With r2SCAN+rVV10, we obtain for the reaction Ru(tmm)(CO)3 → Ru(tmm)(CO)2* + CO (Ru(tmm)(CO)3 = tricarbonyl(trimethylenemethane)ruthenium) at a full inhibitor layer of aniline (bound by aniline → aniline*; 3.3 per nm²), less one molecule per cell, on a-HfO2 with 6.7 F/nm² (simulation cell cross-section 1.19 nm²) (remark: one patch of a glass that a learned potential made; the slab has a lower form) a r‡(Ru–F) for the reacting atoms of 2.83 Å and a r‡(Ru–C) for the reacting atoms of 2.85 Å.